DFT (r2SCAN) gives a Cr interstitial defect (Cr_i) in tetragonal Al1 N2 Ti1 (I4_1/amd) (an ordered alloy) a Bader charge of Cr of 0.10 e, a magnetic moment of Cr of 0 μB, a relaxation volume of 20.6 Å³, a shortest Cr-N distance of 1.83 Å, a shortest Cr-Al distance of 2.09 Å and a shortest Cr-Ti distance of 2.25 Å. r2SCAN+rVV10 predicts that La/Cl co-substituted polar orthorhombic ZrO2, La at 3.12% of the cation sublattice and Cl at 1.56% of the anion sublattice (stress-free, one quasi-random Zr31LaO63Cl cell) has a mean polar displacement of the anions from their fluorite sites of 0.293 Å. DFT (r2SCAN) predicts that a H interstitial defect adjacent to a native O interstitial (H_i–O_i) in orthorhombic HfO2 (hafnium(IV) oxide) (Pca2_1) (charge -3, C1 symmetry, local vibrational mode: the 4th highest of 4, mostly of atoms other than the defect's H and O) (remark: its lab check passed, but had no case like this; may lie within the host's longitudinal optical band) has an isotope shift of the harmonic wavenumber (¹⁸O in place of ¹⁶O at the defect's O) of -2.5 cm-1. HSE06 on r2SCAN+rVV10 geometries predicts that Al0.75Sc0.25N in the NaCl (B1) structure containing 2.08% magnesium and 2.08% hafnium on the metal sites (stress-free, one quasi-random Al34Sc12HfMgN48 cell) (remark: not checked against measurements) has a highest filled level relative to the wurtzite phase's (aligned at the anions) of 1.01 eV and a lowest empty level relative to the wurtzite phase's (aligned at the anions) of -0.95 eV.